When CdHg2S3 (I-4m2, #119) is calculated with PET-OMAD-S (machine-learned potential), the B_0 is 59 GPa.

When La2InGe (Amm2) is calculated with SevenNet-0 (machine-learned potential), the B_0 is 55 GPa.

When ZrHfMo (I4mm) is calculated with MACE-MPA-0 (machine-learned potential), the B_0 is 116 GPa.

We ran HSE06 on Si2GeP4 (Imma, #74) and found that its B_0 is 108 GPa.

When CaMg2Au2 (I4/mmm, #139) is calculated with HSE06, the B_0 is 57 GPa.

When Mg2ZnSSeTe (C2, #5) is calculated with PBEsol, the B_0 is 50 GPa.

When Al5NAs4 (Imm2, #44) is calculated with PET-OMat-S (machine-learned potential), the B_0 is 76 GPa.

When In3BiSb4O12 (P1, #1) is calculated with PBEsol, the B_0 is 23 GPa.